crystal	space group	case	functional	remark	result
Hf on Si's site near the interface of pseudomorphic Si0.75Ge0.25 on Si(001)	-	2.1 Å from interface 1 on the Si0.75Ge0.25 side, site with 4 Si neighbors	r2SCAN	one site in one model; shallow levels aren't counted	charge state with the lowest formation energy at every Fermi level in the Si0.75Ge0.25 gap 0.00 e
alpha-arsenic telluride	C2/m, no. 12	Fe_i center	HSE06	this charge state isn't settled	shortest Fe–Te bond length, q = +2 2.61 Å; shortest Fe–As bond length, q = +1 2.43 Å; shortest Fe–As bond length, q = -2 2.38 Å
gas-phase dissociative electron attachment e⁻ + Pt(CO)2(PMe3) → Pt(CO)2⁻ + PMe3	-	-	B2GP-PLYP-D3(BJ)//ωB97X-D3(BJ)	not checked against measurements	minimum energy thermochemically required for the reaction at 0 K 0.68 eV
otherwise pristine InAs(001)-(2×4)β2	-	reaction H2(g) + Cl* → H* + HCl(g) (exchange with a surface group; the molecule's H atom bonds to the surface group's Cl atom, and the rest of the molecule stays on the surface) at a surface In atom at the trench's edge, As-H at a neighbouring site, 2.96 nm² periodic surface cell	r²SCAN+rVV10	-	d(H–Cl) at the TS (bond formed) 1.54 Å; d(H–H) at the TS (bond cleaved) 1.02 Å; TS bond length of the In–Cl bond that is cleaved 3.68 Å; lower bound on the imaginary frequency of the transition state 129 cm⁻¹
gallium nitride	-	Er_Ga center, uncharged	HSE06 (partly with r²SCAN force constants) + T-matrix	not checked against measurements; from a small supercell, whose images affect the defect strongly	lowest phonon resonance frequency (sharp or broad resonance) in the scattering phase shifts 2.7 THz
monoclinic ZrO2, space group P21/c, doped with erbium (6.25% of cation sites) and containing 1.56% compensating oxygen vacancies	-	on a (111) polar-phase template at +2% epitaxial strain, in its own energetically favored orientation, one Zr30Er2O63 quasirandom configuration	r²SCAN+rVV10	not checked against measurements	ΔE vs. polar Pca21 film -1.2 meV per formula unit
N2O* → NO* + N* reaction on toluene-precovered (1.1 toluene/nm²) Mo(110)	-	cell cross-section 1.75 nm^2	r²SCAN+rVV10//rev-vdW-DF2	the same calculation in rev-vdW-DF2 missed its lab check on clean surfaces' barriers; the clean surface's cell may differ in width; the clean surface's value is doubtful; the top lies below the separated reactants or products	difference in gas-referenced transition-state energy between the covered and clean surfaces (covered − clean) -0.04 eV
zinc-blende CdS	F-43m	Pd on Cd's site	HSE06	less sure for a partly filled d or f shell	(0/−) acceptor level above the valence band 1.53 eV; (0/−) acceptor level below the conduction band 0.57 eV
non-crystalline InGaZnO4 formed by cooling at 270 kelvin per picosecond	-	O atom (bonded to 1 Ga and 2 Zn; to 2 Ga and 2 Zn without the defect; 3.58 Å from the defect) at interstitial H (charge +1; as a hydroxyl; nearest metals Ga at 2.4 Å, Zn at 2.5 Å, Ga at 3.2 Å, Ga at 3.3 Å and In at 3.4 Å)	HSE06 on r²SCAN geometries	such values missed their lab check; a learned potential made the glass	C_Q (e²qQ/h) of ¹⁷O -4.71 MHz
missing O atom with N added, near the boundary of amorphous HfO2 on amorphous InGaZn4O7	-	0.2 Å deep in a-HfO2, measured from interface 1	HSE06	one site in one model; the defect moves or rebonds away from this site; a lower structure may be missing; the passivant doesn't stay bonded at the defect; a nearby site is lower; a lower state of another sort isn't counted; includes a wider rearrangement of the stack; not checked against measurements	reaction energy of passivation with N2 as the atomic reservoir, E_F at midgap of amorphous InGaZn4O7 (negative if exothermic) 0.87 eV; reaction energy for passivating the defect with NH3 and liberating 3/2 H2, Fermi level at the middle of the amorphous InGaZn4O7 band gap (exothermic negative) 1.99 eV
NO on Si(111) whose top Si atoms each carry one Cl	-	adsorbed as the whole molecule, 0.87 per square nanometre	r²SCAN+rVV10	the gap nearly closes, so it's sensitive to the cell and method; at best metastable, as a reacted form is lower in r2SCAN+rVV10	E_def(surface) 0.00 eV; adsorbate deformation energy 0.00 eV; interaction energy between the deformed adsorbate and the deformed surface -0.11 eV; nonlocal vdW term of the adsorption energy -0.07 eV; ΔZPE of adsorption 0.01 eV; highest harmonic vibrational frequency of the adsorbate 1930 cm⁻¹
diffusion of the W vacancy along the (112)[1-10] symmetric tilt grain boundary in C11b WSi2	-	-	PBEsol	not checked against measurements	segregation energy relative to the same defect in bulk WSi2 (negative = favourable) -0.88 eV
an intermediate of the gas-phase ligand exchange NbCp(CO)4 + AlH3 → NbH(CO)4 + AlH2Cp	-	singlet, with both the old and the new bonds	r²SCAN-D4//ωB97X-D3(BJ)	not checked against measurements	enthalpy relative to the separated reactants at 298 K 18.7 kJ/mol
hydroxylated monoclinic HfO2(001), with 7.6 bridging OH per nm²	-	surface Hf atom (bonded to 6 O, and to Cl of the adsorbate; 1.1 Å below the adsorbate-free surface's top heavy atom) beside the adsorbed product of the step O-H* + AlMe2Cl → O-AlMeCl* + CH4, coverage 0.95 per nm²	HSE06 ΔSCF on r²SCAN+rVV10 geometries	its lab check passed, but had no case like this; its calibration, in a metal, may not carry over; the product may have lower forms; less sure for a transition metal in a compound	Hf 4f7/2 binding energy (referenced to the vacuum level of the adsorbate-free surface, calibrated to one measured line) 21.42 eV
SiO2 film on (1-100)-oriented 4H-SiC	-	Si atom (bonded to 3 C at 1.94 to 1.96 Å; 0.0 Å from the defect's centre; 0.2 Å into the 4H-SiC from the interface) at a Si dangling bond (backed by three C) (charge -1; 0.2 Å into the 4H-SiC from the interface) in a stack	HSE06 ΔSCF	atoms' shifts narrowly missed their lab check; one small model of the interface; the frozen core made Si's shifts 12% too large in test molecules	Si 2p BE shift (reference: mean peak position inside defect-free 4H-SiC) -2.39 eV
added fluorine atom in amorphous Ti47N33O20	-	most stable site in one supercell, with Ti atoms at 2.05, 2.23 and 2.25 Å	r2SCAN	a most stable site has a host atom moved to another place, and a lower one may have been missed; a learned potential made the glass	F vibrational frequency (frozen host, lowest of three modes) 194 cm⁻¹; F vibrational frequency (host atoms fixed, middle of three modes) 239 cm⁻¹; wavenumber of the highest of three localised fluorine modes in a rigid host 379 cm⁻¹
zirconium	P6_3/mmc, no. 194	ruthenium on the zirconium site at the prism-plane a-type edge dislocation, b = 1/3⟨11-20⟩, line direction [0001], slip plane (1-100), one defect per 10.2 Å of dislocation line	r²SCAN on PBEsol geometries	this method missed its lab check in other metals	defect–dislocation interaction energy, with attraction counted as positive 1.52 eV
N_O in amorphous In-Ga oxide (In:Ga = 1:5)	-	averaged across sites, E_F at the CBM, relative to half the N2 and half the O2 energies	DD-PBE0	a learned potential made the glass; not checked against measurements, and a related check on crystals missed	charged-state formation energy (q = +1) 6.42 eV; charged-state formation energy (q = -1) 2.98 eV
the reaction Rh(EtCp)(cod)* + H* → Rh(cod)* + EtCpH* on Rh(111) precovered with 10.2 H per nm²	-	1.57 nm² cell, EtCpH: 1-ethylcyclopentadiene, cod: 1,5-cyclooctadiene	harmonic transition-state theory on optB88-vdW//rev-vdW-DF2	the same calculation in rev-vdW-DF2 missed its lab check on clean surfaces' barriers; the barrier may be too high, as the path starts above the reactants' lowest state; the path may rise further; a lower path may have been missed; only an estimate, as no saddle converged; may be too fast, as any rise to the separated fragments isn't counted	log10 of the forward rate constant in s⁻¹ at 200 °C, per site at unit coverages -1.0; log10 of the forward rate constant in s⁻¹ at 300 °C, per site at unit coverages 1.4; log10 of the forward rate constant in s⁻¹ at 400 °C, per site at unit coverages 3.1
HZO	Pc, no. 7	Ti_Hf-Al_Hf pair, polar orthorhombic phase, Hf and Zr in alternate (001) planes, charge -2, spin 1/2, about C1 symmetry, nucleus: Ti with 6 O at 1.98 to 2.19 Å, part of the defect and with the most spin	r²SCAN on HSE06 geometries	not checked against measurements	C_Q(⁴⁷Ti) 38.9 MHz
Ruddlesden-Popper Sr5Ti4O13 with 4 Sr replaced by Ba per 2 formula units	-	lowest arrangement found, stress-free, space group Fmm2, the ideal Ruddlesden-Popper cell's axes a ≤ b	LDA	the same calculation in PBEsol on the r2SCAN+rVV10 structure missed its lab check	electronic contribution to the permittivity along a 6.02; ion-clamped dielectric constant along b 6.02; ε_∞ (E ∥ c) 5.80
the reaction Ru(CH2CHCHCH2)(PhEt)* → Ru(CH2CHCHCH2)* + PhEt* on Ru(0001)	-	PhEt: ethylbenzene	RPBE//rev-vdW-DF2	a bond is so stretched that an adsorbate may be little more than its pieces	intrinsic activation energy of the surface step, from the adsorbed reactant 0.42 eV
clean p(2×2)-reconstructed Si0.5Ge0.5(100) surface with asymmetric dimers	-	surface Si atom (bonded to 3 Ge, and to O of the adsorbate; 1.6 Å below the adsorbate-free surface's top heavy atom) beside reacted N2O (split into N2 (with no bond to the surface) and O (on Si)), adsorbed at an areal density of 0.82/nm²	PBEsol ΔSCF on r²SCAN+rVV10 geometries	one random arrangement of the alloy; other products may be lower	Si 2p3/2 binding energy (referenced to the vacuum level of the adsorbate-free surface, calibrated to one measured line) 104.95 eV; Si 2p3/2 relative binding energy (substrate line set to zero) 0.66 eV
amorphous In-Ga-Zn oxide (In:Ga:Zn = 1:3:2)	-	O atom (bonded to 2 In and 1 Ga at 1.87 to 2.23 Å), defect-free, quenched sample 8	r2SCAN	such values missed their lab check; a learned potential made the glass	C_Q (e²qQ/h) of ¹⁷O 5.73 MHz; EFG asymmetry parameter η 0.15